With r2SCAN on r2SCAN+rVV10 geometries, we obtain for a surface Mo atom (bonded to 10 Mo, and to 2 C of the adsorbate; 0.1 Å above the adsorbate-free surface's top heavy atom) beside intact adsorbed aniline on Mo(110) (clean surface) (at a coverage of 0.89/nm²) a ground-state q$_{Bader}$(Mo) of 0.27 e and an atoms-in-molecules (AIM) charge on Mo with the core vacancy present and its charge counted of -0.18 e.